Calculated properties

r2SCAN+rVV10 + harmonic transition-state theory on rescaled r2SCAN geometries and vibrations gives diffusion of interstitial P in AlRh [Pm-3m] (remark: not checked against measurements; the small cell strains the interstitial, raising its energy; the small cell strains the saddle, raising its energy; most of the impurity would be trapped at vacancies, so a measured diffusivity would be lower) a log10 of the diffusion coefficient in m²/s at 100 °C of -14.8, a log10 of the diffusion coefficient in m²/s at 400 °C of -11.3, a log10 of the diffusion coefficient in m²/s at 800 °C of -9.6, an effective activation energy of diffusivity, −k_B d(ln D)/d(1/T), at 400 °C of 0.59 eV and a log10 of the diffusion pre-exponential factor D_0 (m²/s) at 400 °C of -6.9. PBEsol + harmonic transition-state theory on rescaled r2SCAN geometries and vibrations gives an extra S atom in amorphous Ru50Ta50 (mean over cells, no tunneling) (remark: not checked against measurements; the chain of hops may not join up in DFT; mostly host atoms move at a saddle, so the prefactor is poor; for H in metallic glasses such barriers are mostly above the measured ones; a learned potential made the glass; may be off by several orders of magnitude) a log₁₀ D (D in m²/s) at 25 °C of -45.6, a log₁₀ D (D in m²/s) at 100 °C of -37.8 and a log₁₀ D (D in m²/s) at 400 °C of -24.0. r2SCAN+rVV10 + harmonic transition-state theory on rescaled r2SCAN geometries and vibrations gives He migration by the interstitial mechanism in HfN [Fm-3m] (remark: not checked against measurements; most of the impurity would be trapped at vacancies, so a measured diffusivity would be lower) a log10 of the diffusion coefficient in m²/s at 100 °C of -21.5, a log10 of the diffusion coefficient in m²/s at 400 °C of -14.7, a log10 of the diffusion coefficient in m²/s at 800 °C of -11.5, an effective activation energy of diffusivity, −k_B d(ln D)/d(1/T), at 400 °C of 1.14 eV and a log10 of the diffusion pre-exponential factor D_0 (m²/s) at 400 °C of -6.2. PBEsol + harmonic transition-state theory on rescaled r2SCAN geometries and vibrations predicts that diffusion of interstitial He in CoSi₂ [Fm-3m] (via a kick-out step in which He replaces a lattice Co atom) (remark: not checked against measurements; one saddle of the network is mostly a move of host atoms, with an assumed prefactor) has a log10 of the diffusion coefficient in m²/s at 100 °C of -38.9, a log10 of the diffusion coefficient in m²/s at 400 °C of -24.0, a log10 of the diffusion coefficient in m²/s at 800 °C of -17.1, an effective activation energy of diffusivity, −k_B d(ln D)/d(1/T), at 400 °C of 2.47 eV and a log10 of the diffusion pre-exponential factor D_0 (m²/s) at 400 °C of -5.5.